DFT results

| Crystal | Symmetry | Case | Method | Remark | Surface formation energy [J m-2] |
|---|---|---|---|---|---|
| chalcopyrite CuInSe2 | I-42d | (110) surface, 4.1 Å film | LDA | doubtful: it includes the strain energy of another functional's geometry | 0.5 |
| AlZr2N MAX phase | - | (10-10) surface plane, film 11.3 angstroms in thickness | r2SCAN | doubtful: it includes the strain energy of another functional's geometry | 2.3 |